Calculations on Ca2PdGa10 [I4/mmm] with DFT-r2SCAN yield an absorption cross section per unit volume of a small sphere in water from 400 to 700 nm of 11 μm²/μm³ and an absorption cross section per unit volume of a small sphere in water from 700 to 1350 nm of 5.3 μm²/μm³. With DFT-r2SCAN, we obtain for Y2SeS [R-3m] an absorption cross section per unit volume of a small sphere in water from 400 to 700 nm of 49 μm²/μm³ and an absorption cross section per unit volume of a small sphere in water from 700 to 1350 nm of 4.7 μm²/μm³. Calculations on YNi2Si [P63/mmc] with DFT-r2SCAN yield an absorption cross section per unit volume of a small sphere in water from 400 to 700 nm of 25 μm²/μm³ and an absorption cross section per unit volume of a small sphere in water from 700 to 1350 nm of 8.4 μm²/μm³. With DFT-r2SCAN, we obtain for Sc3NiCu2Al3 [P-62m] an absorption cross section per unit volume of a small sphere in water from 400 to 700 nm of 17 μm²/μm³ and an absorption cross section per unit volume of a small sphere in water from 700 to 1350 nm of 5.3 μm²/μm³. With DFT-r2SCAN, we obtain for Zr2GeAs [R-3m] an absorption cross section per unit volume of a small sphere in water from 400 to 700 nm of 13 μm²/μm³ and an absorption cross section per unit volume of a small sphere in water from 700 to 1350 nm of 7.8 μm²/μm³. With DFT-r2SCAN, we obtain for NbPdAu [I4mm] an absorption cross section per unit volume of a small sphere in water from 400 to 700 nm of 17 μm²/μm³ and an absorption cross section per unit volume of a small sphere in water from 700 to 1350 nm of 3.5 μm²/μm³. With DFT-r2SCAN, we obtain for Rh2SnSb [Pmc21] an absorption cross section per unit volume of a small sphere in water from 400 to 700 nm of 13 μm²/μm³ and an absorption cross section per unit volume of a small sphere in water from 700 to 1350 nm of 3.4 μm²/μm³. Calculations on Sc3Cu4Si2 [P-62m] with DFT-r2SCAN yield an absorption cross section per unit volume of a small sphere in water from 400 to 700 nm of 17 μm²/μm³ and an absorption cross section per unit volume of a small sphere in water from 700 to 1350 nm of 6.1 μm²/μm³. Calculations on Eu2Ge [Pnma] with DFT-r2SCAN yield an absorption cross section per unit volume of a small sphere in water from 400 to 700 nm of 14 μm²/μm³ and an absorption cross section per unit volume of a small sphere in water from 700 to 1350 nm of 5.2 μm²/μm³. With DFT-r2SCAN, we obtain for Zr4Ti3 [P63/m] an absorption cross section per unit volume of a small sphere in water from 400 to 700 nm of 12 μm²/μm³ and an absorption cross section per unit volume of a small sphere in water from 700 to 1350 nm of 3.7 μm²/μm³. With DFT-r2SCAN, we obtain for Sr3Ni4P4 [Immm] an absorption cross section per unit volume of a small sphere in water from 400 to 700 nm of 25 μm²/μm³ and an absorption cross section per unit volume of a small sphere in water from 700 to 1350 nm of 8.0 μm²/μm³. With DFT-r2SCAN, we obtain for La2Rh4Ge3As [P-4m2] an absorption cross section per unit volume of a small sphere in water from 400 to 700 nm of 19 μm²/μm³ and an absorption cross section per unit volume of a small sphere in water from 700 to 1350 nm of 6.2 μm²/μm³. With DFT-r2SCAN, we obtain for ScPtCu [Cmcm] an absorption cross section per unit volume of a small sphere in water from 400 to 700 nm of 14 μm²/μm³ and an absorption cross section per unit volume of a small sphere in water from 700 to 1350 nm of 6.9 μm²/μm³. With DFT-r2SCAN, we obtain for BaCu2Se3 [P21/m] an absorption cross section per unit volume of a small sphere in water from 400 to 700 nm of 19 μm²/μm³ and an absorption cross section per unit volume of a small sphere in water from 700 to 1350 nm of 11 μm²/μm³. With r2SCAN+rVV10, we obtain for BaZnP [C2/m] an absorption cross section per unit volume of a small sphere in water from 400 to 700 nm of 8.9 μm²/μm³ and an absorption cross section per unit volume of a small sphere in water from 700 to 1350 nm of 3.2 μm²/μm³. Calculations on YPt2O6 [P-31m] with DFT-r2SCAN yield an absorption cross section per unit volume of a small sphere in water from 400 to 700 nm of 3.5 μm²/μm³ and an absorption cross section per unit volume of a small sphere in water from 700 to 1350 nm of 4.5 μm²/μm³. With DFT-r2SCAN, we obtain for ZrTa14Nb [Cmmm] an absorption cross section per unit volume of a small sphere in water from 400 to 700 nm of 20 μm²/μm³ and an absorption cross section per unit volume of a small sphere in water from 700 to 1350 nm of 3.2 μm²/μm³. Calculations on K2MgNpO6 [Fm-3m] with DFT-r2SCAN yield an absorption cross section per unit volume of a small sphere in water from 400 to 700 nm of 13 μm²/μm³ and an absorption cross section per unit volume of a small sphere in water from 700 to 1350 nm of 4.9 μm²/μm³. Calculations on Ca2Pd4InSn3 [P-4m2] with DFT-r2SCAN yield an absorption cross section per unit volume of a small sphere in water from 400 to 700 nm of 36 μm²/μm³ and an absorption cross section per unit volume of a small sphere in water from 700 to 1350 nm of 4.9 μm²/μm³. Calculations on YPt2Ga2 [P4/nmm] with DFT-r2SCAN yield an absorption cross section per unit volume of a small sphere in water from 400 to 700 nm of 24 μm²/μm³ and an absorption cross section per unit volume of a small sphere in water from 700 to 1350 nm of 5.0 μm²/μm³. Calculations on CuAsF6 [Fm-3m] with DFT-r2SCAN yield an absorption cross section per unit volume of a small sphere in water from 400 to 700 nm of 24 μm²/μm³ and an absorption cross section per unit volume of a small sphere in water from 700 to 1350 nm of 8.6 μm²/μm³. Calculations on Sc4MgRhGa2 [R-3m] with DFT-r2SCAN yield an absorption cross section per unit volume of a small sphere in water from 400 to 700 nm of 17 μm²/μm³ and an absorption cross section per unit volume of a small sphere in water from 700 to 1350 nm of 6.0 μm²/μm³. Calculations on BaAu4Zn6 [P-6m2] with DFT-r2SCAN yield an absorption cross section per unit volume of a small sphere in water from 400 to 700 nm of 18 μm²/μm³ and an absorption cross section per unit volume of a small sphere in water from 700 to 1350 nm of 2.7 μm²/μm³. With DFT-r2SCAN, we obtain for ErNiGa4 [Cmcm] an absorption cross section per unit volume of a small sphere in water from 400 to 700 nm of 12 μm²/μm³ and an absorption cross section per unit volume of a small sphere in water from 700 to 1350 nm of 4.0 μm²/μm³.